Simulation summary

matlockite-type BaClF, at 4.5 GPa
functional: WC
average electron effective mass: 0.53 mₑ

hexagonal zinc sulfide, -1.5% biaxial strain in the (0001) plane, other dimensions held
functional: PW91
calculated Eg: 2.1 eV
lab value: unstrained ZnS (2H, P63mc): band gap = 3.91 eV (2 K, gap at Gamma)

H₄K₂Na₂S₃Se in #8, +6.75% shear strain between [100] and [010]
functional: DFT-r2SCAN
directionally averaged hole effective mass (harmonic mean): 1.051 mₑ
E(ε) − E(0): 4.355 meV/atom
τ: 0.994 GPa

S₂Se₂TaTi, two-dimensional crystal
functional: DFT-PBEsol
average distance from each atom to its closest neighbor: 2.474 Å
out-of-plane distance between the outermost atoms: 3.416 Å
lattice parameter a: 3.354 Å
b lattice parameter: 5.793 Å
average Ti-site bond length (6 nearest neighbors): 2.501 Å

CuOsZr₂ in #123, -0.8% uniaxial strain along [110]
functional: SevenNet-l3i5 (machine-learned potential)
remark: doubtful: it relaxed to a cell whose proportions differ from the given one's by over 8%
E(ε) − E(0): 0.416 meV/atom
σ (uniaxial, tension positive): -0.939 GPa

AgAu in #166, started as CuPt type
functional: EAM (force field)
total energy with respect to the R-3m structure: 2.88 meV/atom

rock-salt scandium nitride, +1.5% uniaxial strain along [001]
functional: PW91
mean density of states in a window of roughly ±0.2 eV centred on EF: 0.022 states/eV per atom

B₄CoFePt₂ in #6
functional: DFT-PBE
remark: doubtful: it includes the strain energy of another functional's geometry
ΔEf: -0.2 eV atom⁻¹

Y2PCl3 in P4/mmm, -0.75% biaxial strain in the (100) plane
functional: MACE-MPA-0 (machine-learned potential)
E(ε) − E(0): 1.421 meV/atom
average in-plane stress (tensile positive): -1.128 GPa

Mg₄O₈SiSn in #216
functional: rigid-ion Morse (force field)
compression modulus: 149 GPa

orthorhombic zinc silicon nitride in #33, -3% uniaxial strain along [001]
functional: PBE+D3
average electron effective mass: 0.35 mₑ

GaS₄V in #65, at 2.5 GPa
functional: DFT-PBEsol
lattice parameter a: 7.815 Å
b lattice parameter: 8.150 Å
cell length c: 3.385 Å
mass per unit volume: 3.834 g/cm³
average distance from each atom to its closest neighbor: 2.310 Å
distance from Ga to its farthest first-shell neighbor: 2.503 Å

PdCoSi2 in P21/m
functional: DFT-PBE
volume per atom: 13 Å^3/atom

Ni₃PtSi₄ in #123
functional: DFT-PBEsol
mass per unit volume: 8.501 g/cm³
average distance from each atom to its closest neighbor: 2.461 Å
lattice parameter a: 2.797 Å
cell length c: 12.07 Å
average Si-site bond length (14 nearest neighbors): 2.654 Å

C₂SiTaTi₂ in #187, +0.8% uniaxial strain along [11-20]
functional: DFT-r2SCAN
mean density of states in a window of roughly ±0.4 eV centred on EF: 0.351 states/eV per atom
E(ε) − E(0): 0.527 meV/atom
σ (uniaxial, tension positive): 1.977 GPa

Al₂BN₃ in #156, at 2 GPa
functional: HSE06@PBE
calculated Eg: 5.8 eV

CGe₇ in #215
functional: GFN1-xTB (tight binding)
remark: without LO-TO splitting
highest Γ-point phonon frequency: 311 cm^-1

rock-salt germanium carbide in #225, +3% biaxial strain in the (001) plane, other dimensions held
functional: GFN1-xTB (tight binding)
mean density of states in a window of roughly ±0.2 eV centred on EF: 0.511 states/eV per atom
⟨vF⟩: 5.682 10⁵ m/s
E(ε) − E(0): 21.67 meV/atom
average in-plane stress (tensile positive): 10.31 GPa

AlBi₂FeO₆ in #146
functional: MACE-MPA-0 (machine-learned potential)
elastic constant C44: 41.18 GPa
Voigt-Reuss-Hill Poisson ratio ν_VRH: 0.299
speed of sound (longitudinal, polycrystalline): 4.591 km/s
speed of sound (shear waves, polycrystal): 2.457 km/s
Debye temperature from elastic constants: 353.4 K

SrMnSi3O9 in P-6c2
functional: DFT-r2SCAN
magnetization M: 0.0 Bohr magnetons per atom

Nd2CuS4 in I4/mmm
functional: DFT-PBEsol
volume per atom: 20 Å^3/atom

AlBGaSb₃ in #156
functional: PET-MAD-S 1.6 (machine-learned potential)
wavenumber of the lowest-lying optical phonon at the Brillouin zone centre (negative if imaginary): 48.43 cm^-1

NiRuSi₄ in #166, at 1.5 GPa
functional: DFT-PBEsol
mean density of states in a window of roughly ±0.2 eV centred on EF: 0.345 states/eV per atom

Bi₂Se₃ (bismuth selenide), two-dimensional crystal
functional: HSE06@PBE
calculated minimum direct band gap: 1.744 eV

Al₂Th in #191, +1.2% uniaxial strain along [0001]
functional: DFT-r2SCAN
mean density of states in a window of roughly ±0.2 eV centred on EF: 0.197 states/eV per atom
⟨vF⟩: 4.534 10⁵ m/s
E(ε) − E(0): 0.952 meV/atom
σ (uniaxial, tension positive): 1.064 GPa

Bi₃SbTe₆, two-dimensional crystal, -3% biaxial strain in its plane
functional: PBE+D3(BJ)
remark: doubtful
IP: 4.1 eV

B1 zinc oxide
functional: DFT (LDA)
calculated minimum direct band gap: 2.666 eV
lab value: ZnO (P63mc): band gap = 3.3 eV (298 K)

P₄TlY₃Zn in #215, +1.6% uniaxial strain along [111]
functional: SevenNet-0 (machine-learned potential)
E(ε) − E(0): 0.251 meV/atom
σ (uniaxial, tension positive): 0.152 GPa

CaCu₂O₂ in #141, -1% biaxial strain in the (001) plane
functional: DFT-PBEsol
calculated minimum direct band gap: 1.313 eV

AuCl₂Li in #38
functional: DFT-PBE
mean density of states in a window of roughly ±0.2 eV centred on EF: 0.154 states/eV per atom
⟨vF⟩: 5.299 10⁵ m/s

Na2BiVO6 in R3
functional: MACE-MPA-0 (machine-learned potential)
elastic constant C44: 25.31 GPa
Voigt-Reuss-Hill Poisson ratio ν_VRH: 0.344
speed of sound (longitudinal, polycrystalline): 4.785 km/s
speed of sound (shear waves, polycrystal): 2.331 km/s
Debye temperature from elastic constants: 336.3 K

As₂Cl₂MnMo in #8, +2.4% biaxial strain in the (001) plane
functional: rev-vdW-DF2
lattice parameter a: 11.93 Å
b lattice parameter: 3.373 Å
cell length c: 5.829 Å
mass per unit volume: 5.264 g/cm³
average distance from each atom to its closest neighbor: 2.459 Å
minimum first-shell distance around As: 2.404 Å